First-principles data

* Cu₂S (copper sulfide) in Pn3̄m, -3% isotropic strain within the (001) plane: B3PW91 computed smallest direct gap 2.494 eV [expt.: Cu2S (γ): smallest direct gap 1.7 eV (film, 300 K, transmission and reflection)]